DFT results

transition-state theory on rev-vdW-DF2//r2SCAN+rVV10 predicts that the etch step (*O)2SnF2 + HF(g) → (*O)SnF3···*OH (HF adding across the Sn-O back bond; once the site has reacted with 1 HF; Sn in place of the reacting Si atom; the site also has a dative bond to *OH) on α-cristobalite SiO2 cut along the (101) plane and hydroxylated to 4.9 Q³ Si–OH groups per nm² (1.63 nm² supercell) (remark: r2SCAN+rVV10 missed its lab check on barriers) has a log10 of the rate of crossing the barrier in s⁻¹ (from the gas at 1 Torr, per free site, 600 °C) of 4.3, a log10 of the rate constant of crossing the barrier in s⁻¹ (from the adsorbed state, 25 °C) of 10.4, a log10 of the rate constant of crossing the barrier in s⁻¹ (from the adsorbed state, 250 °C) of 11.3 and a log10 of the rate constant of crossing the barrier in s⁻¹ (from the adsorbed state, 600 °C) of 11.9.
r2SCAN+rVV10 gives an isolated slab with 8 metal-atom layers built from bulk ferroelectric Pca21 Hf0.5Zr0.5O2 in the (101) orientation (polar axis along c, alternating Hf and Zr planes, clean surfaces) (remark: not checked against measurements) an effective coordination number in cation layer 7 (counted from the polarization's positive face) of 6.1 and an effective coordination number in cation layer 8 (counted from the polarization's positive face) of 4.8.
r2SCAN with semicore states predicts that an O atom (bonded to 2 In and 2 Zn at 2.01 to 2.25 Å) in low-density a-InGaZnO4 (ρ = 5.24 g/cm³) (defect-free, melt-quenched sample 1) (remark: such values missed their lab check; a learned potential made the glass) has a quadrupole coupling C_Q of ¹⁷O of -3.21 MHz.
a collision-limit estimate on ωB97M-V//PBE0-D3(BJ) predicts that the gas-phase reaction B(SH)3 → B(SH)2 + SH (remark: not checked against measurements) has a log10 of an upper bound on the high-pressure rate constant in s⁻¹ (200 °C) of -28.7, a log10 of an upper bound on the high-pressure rate constant in s⁻¹ (300 °C) of -20.5 and a log10 of an upper bound on the high-pressure rate constant in s⁻¹ (400 °C) of -14.8.
r2SCAN-D4/SMD//B3LYP-D4 predicts that SiGe oxide etching by HF2⁻(aq) (cluster Ge(OH)3-OSiH3, Ge-O bond broken) (3 additional explicit water molecules, 1 M etchant, associative mechanism) (remark: this method missed its lab check; the change with temperature is unreliable) has a log10 of the Eyring rate per bond in s⁻¹ (80 °C, 1 mol/L of etchant) of 7.6.
rev-vdW-DF2 gives CH3I adsorbed on Si-terminated MnP-type RhSi(011) (axes b < a < c) a shortest bond from adsorbate I to surface Rh of 2.83 Å, a C-H bond length within the adsorbate of 1.09 Å and a C-I bond length within the adsorbate of 2.19 Å.
rev-vdW-DF2//r2SCAN+rVV10 gives the etch step (*Si)GeHF2 → *SiF + GeHF(g) (GeHF leaving) on Si(111), with one H on each top Si atom (1.15 nm² cell) (remark: r2SCAN+rVV10 missed its lab check on desorption) a reaction energy (to the separated products) of 0.94 eV.
B2GP-PLYP-D3(BJ)//ωB97X-D3(BJ) predicts that the gas-phase dissociative ionization e⁻ + HiPr-amd → CH3CHNC(CH3)NHCH(CH3)2⁺ + CH3 + 2 e⁻ (parent molecule: N,N'-diisopropylacetamidine) (remark: this method's mean absolute error is over its lab check's limit) has a thermochemical threshold energy at 0 K of 8.24 eV.